Simulation summary

Calculations on monoclinic CdPb2O2Br2 (#12) with r²SCAN+rVV10 yield a volume per atom of 22.9 Å³/atom.

With r²SCAN with HSE06 band edges, we obtain for interstitial Pt in MgO (Fm-3m) (in the growth that favours it most) (remark: further charges may be stable) a formation energy for E_F in the middle of the band gap of 10.54 eV.

With HSE06, we obtain for the (010) surface of GdP5 (P21/m) (ending in P over P, P and P, from the bulk band edges) an ionization energy of 5.48 eV.

Calculations on neutral Va_O in tetragonal La4Si2O7S3 (#141) (8e (0, 0.25, 0.14), O-rich environment) with r²SCAN yield a formation energy before relaxation of 6.44 eV and a Δμ_tot of 0.0 μ_B.